Fe7Co in Pmmm | revPBE (remark: doubtful) | theoretical electronic band gap: 0.0 eV
Si₅Ge₃ in P4̄3m, #215, ε_biax = +2.4% in the (111) plane, all other strains zero | GFN1-xTB (tight binding) | strain energy E_s: 14.27 meV per atom | ⟨σ_∥⟩ (tension positive): 3.852 GPa